Within r2SCAN meta-GGA, Ni substituting for Pd (10-fold site) in ScPdSn (P-62c) (1 in 12) is found to have a mean dopant–neighbour distance over the 10 closest atoms of 2.836 Å and a relative change in volume per atom of -0.748 %.